Simulation summary

| Compound | Space group | Case | Method | Remark | Surface energy γ [J m-2] | expt. |
|---|---|---|---|---|---|---|
| (110) Ag2 Co1 Sn1 surface | F4̄3m | 9.0 Å film | PET-OMat-S (machine-learned potential) | - | 0.69 | - |
| melonite (NiTe₂) | - | (101̄0) surface plane, 13.3 Å film | DFT (PBEsol) | - | 0.71 | - |
| (111) L12 Ag₃In surface | - | 9.8 Å film | PBE+D3(BJ) | doubtful: it includes the strain energy of another functional's geometry | 1.10 | - |
| (111) Au surface | - | 7.1 Å film | PW91 | doubtful: it includes the strain energy of another functional's geometry | 0.63 | Au (Fm-3m): mean surface energy 1.41 J/m² (near melting point) |
| (100) Nb1 Ni3 surface | Pmmn | 6.4 Å film | DFT (PBE) | - | 2.10 | - |
| (100) Ce1 Cu1 Sb2 surface | P4/nmm | 8.7 Å film | PET-OMat-S (machine-learned potential) | - | 0.77 | - |
| (112̄0) ilmenite-type MgSiO₃ surface | - | 7.1 Å film | SevenNet-l3i5 (machine-learned potential) | - | 1.33 | - |
| MnCo | Pm-3m | (110) surface, 9.9 Å film | optB86b-vdW | doubtful: it includes the strain energy of another functional's geometry | 2.82 | - |
| (110) chalcopyrite CdSnAs₂ surface | - | 6.5 Å film | r2SCAN meta-GGA | - | 0.59 | - |
| (112̄0) As1 Ga3 P1 Sb1 surface | P3m1 | 6.1 Å film | DFT (PBEsol) | - | 0.64 | - |
| (100) As1 P1 Ta1 surface | C2/m | 4.0 Å film | PET-OMat-S (machine-learned potential) | - | 0.90 | - |
| lautite (CuAsS) | - | (010) surface plane, 5.6 Å film | RPBE | - | 0.30 | - |
| (100) monoclinic InGaO₃ surface | - | 19.1 Å film | DFT (PBE) | doubtful: it includes the strain energy of another functional's geometry | 0.44 | - |
| chalcopyrite MgSiN2 | I-42d | (110) surface, 6.5 Å film | DFT-LDA | doubtful: it includes the strain energy of another functional's geometry | 2.44 | - |
| MoNi4 | I4/m | (110) surface, 12.2 Å film | MACE-MPA-0 (machine-learned potential) | - | 2.75 | - |
| (101̄0) ordered Hf₀.₅Ti₀.₅C surface | R3̄m | 3.6 Å film | DFT-LDA | doubtful: it includes the strain energy of another functional's geometry | 3.43 | - |